Calculated properties

GaBNSb [R3m]; PBEsol; average volume per atom 15 Å3/atom
AgCu2TeS3Cl [Cm]; AM05; hole eff. mass (directional harmonic avg.) 0.908 m0; ΔE_mix vs. R3m Cu3TeS3Cl and R3m Ag3TeS3Cl -2.384 meV/atom
ZrBe5 [R32]; PW91; DOS near EF (about ±0.4 eV) 0.316 states/eV per atom
Ga3Sb2P [Imm2], (010) surface, 18.7 Å film; r2SCAN; surface energy per unit area 0.6 J/m2
Si2SnGe [P4/mmm], (110) slab, 5.4 Å thick film; r2SCAN; work function Φ 4.5 eV
wurtzite AlP [P6_3mc], (11-20) slab, 9.7 Å thick film; LDA; ionization energy 6.0 eV
monoclinic NbAlO4, (100) slab, 17.4 Å thick film; HSE06@PBE; ionization energy 8.9 eV
MoSi2-type FeAl2 [I4/mmm]; PBE (remark: doubtful: the gap is so narrow that the bands may be crossed or inverted); calculated direct band gap 0.405 eV
WNbSe4 [C2/m], nanosheet, 2 layers thick; LDA; work function Φ 5.7 eV
AlGa2InO6 [R3]; PBE+D3; formation energy -2.1 eV/atom
Pt4SeS7 [P3m1]; HSE06; calculated direct band gap 1.495 eV
InGaSe2 [P3m1], Zn substituting for Ga (site 1 of 2), 1 in 8; PBE+D3(BJ) (remark: doubtful: the moment doesn't fit the electron count, so bands are partly filled on this k-mesh); total magnetic moment per cell 0.553 μ_B; maximum spin magnetic moment on a single atom 0.020 μ_B
CSi3 [Pm], In_{Si} center (site 9 of 9), 1/18 substitution; PBEsol; a-axis lattice constant 6.210 Å; cell parameter along the b axis 3.369 Å; lattice parameter c 8.724 Å; average distance from the dopant site to its 3 nearest neighbors 2.258 Å; change in average atomic volume 3.679 %
AlIn4As5 [I-4m2], (100) slab, 8.5 Å thick film; PBEsol; average distance from each atom to its closest neighbor 2.571 Å; distance between the top and bottom atomic planes of the slab 7.112 Å; closest atom–atom distance 2.437 Å
NaK2Cl3 [P-3m1], O_{Cl} center (next to 6 K), 1/12 substitution; PBEsol; total magnetic moment per cell 0.999 μ_B
TiO2 [Pnma], (010) surface, 3.8 Å film; PBE; electron affinity 4.2 eV; vs measured: TiO2 (phase not stated): electron affinity = 4.1 eV